- zinc-blende Si0.5Ge0.5, Ta_Si defect, atomically ordered alloy, global-minimum geometry for each charge state q: HSE06 (remark: not checked against measurements) (0/1-) level relative to the valence band maximum 0.63 eV, ∂(ε(0/-1) − E_VBM)/∂P 2 meV/GPa, rate of change with pressure of EC − ET for the (0/-1) level -20 meV/GPa
- Y_Mo–V_S complex in free-standing monolayer 2H-MoS2: r2SCAN+rVV10 + SOC (remark: such values missed their lab check) (1-/2-) level relative to the valence band maximum 1.82 eV, (1-/2-) level's depth below the conduction band minimum -0.09 eV, (-1/-2) transition level referenced to vacuum -4.31 eV
- hexagonal gallium(III) nitride, Li_Ga defect, lowest-energy structure taken separately for each charge: DD-r2SCAN (remark: not checked against measurements) (0/1-) level relative to the valence band maximum 0.89 eV, ∂(ε(0/-1) − E_VBM)/∂P -7 meV/GPa, rate of change with pressure of EC − ET for the (0/-1) level 45 meV/GPa [observed: GaN (wurtzite, P63mc): defect level above the valence band = 0.75 eV (for Li, acceptor, Ga site)]
- YAG (yttrium aluminum garnet) (Ia-3d), Ru_Y defect: G₀W₀@r2SCAN + r2SCAN relaxation energies (remark: less sure for a partly filled d or f shell; a charge may not be stable; an unsure finite-size correction; the carriers may be the host's own; the host's gap may be too narrow; a doubtful quasiparticle; not converged with the cell's size; not checked against measurements) (2-/3-) level relative to the valence band maximum 6.74 eV
- substitutional N on the O site in freestanding BiOCl monolayer: r2SCAN+rVV10 + SOC (remark: one charge is never the lowest in HSE06 (negative U); such values missed their lab check) (0/1-) level relative to the valence band maximum 0.36 eV, (0/1-) level's depth below the conduction band minimum 2.49 eV, (0/-1) transition level referenced to vacuum -7.38 eV
- an adatom of Se on free-standing monolayer h-BN: dielectric-dependent range-separated hybrid r2SCAN (remark: such values missed their lab check) (1+/0) level relative to the valence band maximum 1.12 eV, (+1/0) transition level referenced to vacuum -6.72 eV, (0/1-) level relative to the valence band maximum 4.88 eV, (0/-1) transition level referenced to vacuum -2.96 eV
- 2H-MoTe2 (monolayer, free-standing), defect: adjacent V_Mo + V_Te: rev-vdW-DF2 (remark: such values missed their lab check) (1-/2-) level relative to the valence band maximum 1.29 eV, (1-/2-) level's depth below the conduction band minimum -0.18 eV, (-1/-2) transition level referenced to vacuum -3.79 eV
- ordered Ge0.25Si0.75 (P-4m2), Y_Si defect, ordered alloy, Wyckoff position 2g with 2 Si and 2 Ge neighbors at an average distance of 2.38 Å: HSE06 (remark: this method missed its lab check) (1+/1-) level relative to the valence band maximum 0.26 eV, (1+/1-) level's depth below the conduction band minimum 0.67 eV
- Na adatom on a freestanding 1T-phase HfS2 monolayer: dielectric-dependent range-separated hybrid r2SCAN (remark: a shallow level, mostly set by the cell's size; depends on the cell's size; such values missed their lab check) (1+/0) level relative to the valence band maximum 2.39 eV, (1+/0) level's depth below the conduction band minimum 0.67 eV, (+1/0) transition level referenced to vacuum -5.11 eV
- wurtzite aluminium nitride (P63mc), nearest-neighbor Ge_Al–N_i pair, lowest-energy structure taken separately for each charge: HSE06 (remark: not checked against measurements) (1+/0) level relative to the valence band maximum 1.91 eV, ∂(ε(+1/0) − E_VBM)/∂P -8 meV/GPa, rate of change with pressure of EC − ET for the (+1/0) level 52 meV/GPa
- antimonselite (antimony(III) selenide), Y_Sb defect, Wyckoff position 4c, coordinated by 6 Se at an average distance of 2.95 Å: HSE06 (remark: the carriers may be the host's own) (2+/0) level relative to the valence band maximum 0.32 eV, (2+/0) level's depth below the conduction band minimum 1.14 eV
- ordered Hf0.5Zr0.5O2 (Cmmm), Y_Zr defect: r2SCAN with HSE06 band edges + a polaron self-interaction correction (remark: less sure for a partly filled d or f shell; the host's gap may be too narrow; this method missed its lab check) (0/1-) level relative to the valence band maximum 0.55 eV, (0/1-) level's depth below the conduction band minimum 4.75 eV
- Zr_W–V_Se complex in free-standing monolayer 2H-WSe2: dielectric-dependent range-separated hybrid r2SCAN (remark: such values missed their lab check) (1-/2-) level relative to the valence band maximum 1.84 eV, (1-/2-) level's depth below the conduction band minimum 0.74 eV, (-1/-2) transition level referenced to vacuum -3.93 eV
- Ir on Pt's site in free-standing monolayer 1T-PtS2: HSE06 (remark: such values missed their lab check) (1+/0) level relative to the valence band maximum -0.07 eV, (1+/0) level's depth below the conduction band minimum 2.76 eV, (+1/0) transition level referenced to vacuum -7.09 eV, (0/1-) level relative to the valence band maximum 1.07 eV, (0/1-) level's depth below the conduction band minimum 1.62 eV, (0/-1) transition level referenced to vacuum -5.95 eV
- diamond cubic elemental silicon (Fd-3m), Mn_i defect, spin-polarized, total moment 4 μB at charge state +1 and 3 μB at charge state 0: DD-r2SCAN (1+/0) level relative to the valence band maximum 0.82 eV, (1+/0) level's depth below the conduction band minimum 0.33 eV [observed: Si (Fd-3m): defect level above the valence band = 0.75 eV (for Mn, donor (0/+), interstitial), defect level below the conduction band = 0.43 eV (for Mn, donor, interstitial)]
- carbon (C) (Fd-3m), nearest-neighbor N_C–O_C pair, lowest-energy structure taken separately for each charge: HSE06 (0/1-) level relative to the valence band maximum 4.33 eV, ∂(ε(0/-1) − E_VBM)/∂P 4 meV/GPa, rate of change with pressure of EC − ET for the (0/-1) level 1 meV/GPa
- an extra Sb atom in fluorosilicate glass (SiOF) with 7% F, mean over cells' lowest sites: r2SCAN+rVV10 on r2SCAN geometries (remark: not checked against measurements; the glass is a bond-switching model) (3+/2+) level relative to the valence band maximum 0.32 eV, (2+/1+) level relative to the valence band maximum 1.36 eV, (1+/0) level relative to the valence band maximum 2.82 eV, (0/1-) level relative to the valence band maximum 5.46 eV
- one additional Cu atom in an amorphous SiO2 network carrying one OH group per six Si atoms, lowest-energy site per supercell, averaged over supercells: DD-PBE0 on r2SCAN geometries (remark: not checked against measurements; the glass is a bond-switching model) (2+/1+) level relative to the valence band maximum 3.77 eV, (1+/1-) level relative to the valence band maximum 7.11 eV
- interstitial C inside the layer in free-standing monolayer 1T-SnS2: rev-vdW-DF2 (remark: such values missed their lab check) (2+/1+) level relative to the valence band maximum 0.37 eV, (2+/1+) level's depth below the conduction band minimum 1.12 eV, (+2/+1) transition level referenced to vacuum -6.58 eV
- B3 aluminium antimonide, F_Sb defect: r2SCAN+rVV10 with HSE06 band edges (remark: spin-orbit coupling matters here, and is left out) (2+/0) level relative to the valence band maximum 0.35 eV, (2+/0) level's depth below the conduction band minimum 1.40 eV, (0/2-) level relative to the valence band maximum 1.14 eV, (0/2-) level's depth below the conduction band minimum 0.62 eV
- interstitial iron within the layer of free-standing single-layer 2H-MoSe2: rev-vdW-DF2 (remark: the same atoms are lower as another defect; such values missed their lab check) (1+/0) level relative to the valence band maximum 0.48 eV, (1+/0) level's depth below the conduction band minimum 1.01 eV, (+1/0) transition level referenced to vacuum -5.05 eV, (0/1-) level relative to the valence band maximum 0.99 eV, (0/1-) level's depth below the conduction band minimum 0.51 eV, (0/-1) transition level referenced to vacuum -4.55 eV
- indium gallium zinc oxide (InGaZnO4) (P2/m), nearest-neighbor H_i–O_i pair, ordered-cation model, N↑ − N↓ equivalent to 0 μB at q = +1 and 1 μB at q = 0, q = +1 not in its lowest-energy configuration but a metastable one: r²SCAN (remark: one charge is never the lowest (negative U); this method missed its lab check) (1+/0) level relative to the valence band maximum 1.06 eV, (1+/0) level's depth below the conduction band minimum 0.73 eV
- ferroelectric LN (R3c), W_i defect: HSE06 (remark: a lower state may be missing; spin-orbit coupling matters here, and is left out; less sure for a partly filled d or f shell; an unsure finite-size correction; the host's gap is unsure; the guest may have taken a host atom's site; this method missed its lab check) (6+/5+) level relative to the valence band maximum 3.30 eV, (6+/5+) level's depth below the conduction band minimum 1.93 eV
- B4 zinc(II) oxide, nearest-neighbor Cu_Zn–Li_Zn pair, lowest-energy structure taken separately for each charge: r²SCAN (remark: not checked against measurements) (0/1-) level relative to the valence band maximum 0.46 eV, ∂(ε(0/-1) − E_VBM)/∂P -1 meV/GPa, rate of change with pressure of EC − ET for the (0/-1) level 12 meV/GPa
- nitrogen incorporated in place of oxygen in an amorphous oxide of In, Ga and Zn in the atomic ratio 3:1:1, O site with Zn–O = 2.07 Å and In–O = 2.12, 2.16, 2.22 Å before defect formation: r²SCAN (remark: a learned potential made the glass; not checked against measurements, and a related check on crystals missed; one site in one model) (1+/1-) level relative to the valence band maximum 0.60 eV
- Si2N2O (Cmc21), O on N's site next to a vacancy of N, in its lowest form at each charge: HSE06 (remark: not checked against measurements) (0/1-) level relative to the valence band maximum 5.23 eV, ∂(ε(0/-1) − E_VBM)/∂P 40 meV/GPa, rate of change with pressure of EC − ET for the (0/-1) level 18 meV/GPa
- 4H-carborundum, Re_Si defect, site 2b, first coordination shell 4 × C, average site–C distance 1.89 Å: G₀W₀@r2SCAN + r2SCAN relaxation energies (remark: spin-orbit coupling matters here, and is left out; less sure for a partly filled d or f shell; the host's gap may be too narrow; not converged with the cell's size; not checked against measurements) (0/1-) level relative to the valence band maximum 2.85 eV
- monoclinic HfO2 (P21/c), interstitial Ag, in its lowest form at each charge: DD-r2SCAN (remark: not checked against measurements) (3+/2+) level relative to the valence band maximum 1.42 eV, ∂(ε(+3/+2) − E_VBM)/∂P -1 meV/GPa, rate of change with pressure of EC − ET for the (+3/+2) level 9 meV/GPa
- Ni on Se's site in free-standing monolayer InSe: rev-vdW-DF2 (remark: the same atoms are lower as another defect; such values missed their lab check) (1+/0) level relative to the valence band maximum -0.22 eV, (1+/0) level's depth below the conduction band minimum 1.68 eV, (+1/0) transition level referenced to vacuum -6.37 eV, (0/1-) level relative to the valence band maximum 1.85 eV, (0/1-) level's depth below the conduction band minimum -0.39 eV, (0/-1) transition level referenced to vacuum -4.30 eV
- ceria (cerium(IV) oxide), Ti_Ce defect: G₀W₀@r2SCAN + r2SCAN relaxation energies (remark: less sure for a partly filled d or f shell; r2SCAN misplaces the host's 4f levels; the host's gap may be too narrow; not converged with the cell's size; not checked against measurements) (3+/2+) level relative to the valence band maximum 0.71 eV
- polar orthorhombic zirconium oxide, Pt_i defect: G₀W₀@r2SCAN + r2SCAN relaxation energies (remark: a lower state may be missing; spin-orbit coupling matters here, and is left out; less sure for a partly filled d or f shell; the host's gap may be too narrow; not converged with the cell's size; not checked against measurements) (2+/0) level relative to the valence band maximum 2.89 eV
- magnesium aluminum oxide spinel, Hf_Al defect: HSE06 (remark: spin-orbit coupling matters here, and is left out; less sure for a partly filled d or f shell; a lower state may be missing; the host's gap may be too narrow; this method missed its lab check) (1+/0) level relative to the valence band maximum 6.30 eV, (1+/0) level's depth below the conduction band minimum 0.88 eV, (0/1-) level relative to the valence band maximum 6.96 eV, (0/1-) level's depth below the conduction band minimum 0.22 eV